DFT results

A Ge atom (in Cl2Ge; bonded to 2 Cl, and to 2 O of the surface) of the adsorbed product of the step O-H* + O-GeCl3* → (O)2GeCl2* + HCl (earlier: GeCl4 binds at O-H and loses Cl as HCl) on amorphous SiO2 surface with OH at an areal density of 4.1 nm⁻² (surface coverage 0.69 nm⁻²) was studied in r²SCAN ΔSCF on r²SCAN+rVV10 geometries (remark: its lab check passed, but had no case like this; one small patch, and a learned potential made the glass; the surface is metastable, as it has a lower form; a 3p hole stands in for the 3d one; the product may have lower forms), where its BE(Ge 3d5/2) relative to E_vac of the surface prior to adsorption (single-line experimental calibration) equals 38.57 eV. Within RPBE ΔSCF on r²SCAN+rVV10 geometries, a Ge atom (in GeH; bonded to H, and to 3 Pt of the surface) of reacted GeH4 (split into GeH (on Pt) and 3 × H (on Pt)) on pristine Pt(111) (surface coverage 0.94 nm⁻²) (remark: its lab check passed, but had no case like this; a 3p hole stands in for the 3d one; other products may be lower) is found to have a Ge 3d5/2 binding energy (referenced to the Fermi level, calibrated to one measured line) of 29.52 eV. A Ge atom (in GeH; bonded to H, and to 3 Pd of the surface) of reacted GeH4 (split into GeH (on Pd) and 3 × H (on Pd)) on pristine Pd(111) (surface coverage 0.95 nm⁻²) was studied in r²SCAN ΔSCF on r²SCAN+rVV10 geometries (remark: its lab check passed, but had no case like this; a 3p hole stands in for the 3d one; other products may be lower), where its Ge 3d5/2 binding energy (referenced to the Fermi level, calibrated to one measured line) equals 29.15 eV.